Computed values

Task: estimate the LDA on r²SCAN geometries result for the APB on (110) in IrAl (Pm-3m) (displacement 1/2[1-11], after in-plane sliding from the ideal geometry, 3% out-of-plane tensile strain, constant-stress work term included) (remark: the same calculation in r2SCAN missed its lab check).
Answer: fault energy per unit area 295 mJ/m²

Task: estimate the scalar-relativistic r²SCAN result for an isolated pair of neutral Te and La atoms (lowest electronic state found, the interaction energy over the bare nuclei's repulsion) (remark: not checked against measurements).
Answer: screening function at r = 0.35 Å 0.0855, screening function at r = 0.4 Å 0.0678, screening function at r = 0.45 Å 0.0545, screening function at r = 0.5 Å 0.0442, screening function at r = 0.6 Å 0.0290 and screening function at r = 0.7 Å 0.0204

Task: estimate the r²SCAN+rVV10 + transition-state theory with a kT/h prefactor result for a near-interface Si dangling bond with three O back-bonds at SiO2/Si(001) (3.1 Å into the amorphous SiO2 from interface 1, total charge 0, reaction: Si• + H2 → Si-H + H) (remark: one path at one site in one model; an end point may not be fully relaxed; the same calculation in HSE06 missed its lab check).
Answer: log10 of the forward rate constant (s⁻¹) from the ZPE-corrected barrier at 125 °C 8.4 and log10 of the forward rate constant (s⁻¹) from the ZPE-corrected barrier at 400 °C 10.5

Q: What does HISS give for the S_{O} defect in MgO (net magnetization 0 μB (q = +4), 1 μB (q = +3)) (remark: a lower electronic state was found; one charge is never the lowest (negative U); an unsure charge correction; such values missed their lab check)?
A: The lattice relaxation energy in charge state +4, starting from the relaxed structure of charge state +3 is 3.83 eV and the lattice relaxation energy in charge state +3, starting from the relaxed structure of charge state +4 is 3.23 eV.